C6H4CuNO2 (No. 43)
functional: r2SCAN+rVV10 shifted to the HSE06 gap
n (E ∥ a, λ = 589 nm): 1.98
real part of the refractive index for E ∥ b at 589 nm: 2.21
refractive index for 589 nm light polarised parallel to the c-axis: 2.06

C20H18 (No. 5)
functional: r2SCAN+rVV10
Bader partial charge averaged over C sites: -0.03 e
Bader partial charge averaged over H sites: 0.03 e

AlPt5Ti (No. 123)
functional: DFT (r2SCAN)
shortest Pt–Al distance: 2.52 Å
nearest-neighbour spacing d(Pt–Pt): 2.77 Å
shortest Ti–Pt distance: 2.77 Å

Zr5Ru6Sn (Immm)
functional: DFT (r2SCAN)
Bader partial charge averaged over Zr sites: 1.59 e
Bader partial charge averaged over Ru sites: -1.36 e
Bader partial charge averaged over Sn sites: 0.21 e

RhAu2Ga8 (C2/m)
functional: DFT (r2SCAN)
colour parameter L*: 88
a* (CIELAB colour): 0.00
CIELAB b*: 4
chroma (C*ab): 4

potassium chloroaurate (No. 14)
functional: r2SCAN+rVV10
average Bader volume per K atom: 20.8 Å³
average Bader volume per Au atom: 20.6 Å³
average Bader volume per Cl atom: 29.8 Å³

VS2 (R-3m)
functional: r2SCAN+rVV10
cell volume per atom: 17.8 Å3/atom

Cl8InNp2 (No. 12)
functional: r2SCAN+rVV10
absolute local spin moment on Np including SOC: 3.20 Bohr magnetons
net spin magnetic moment including spin–orbit interaction: 6.74 μB per formula unit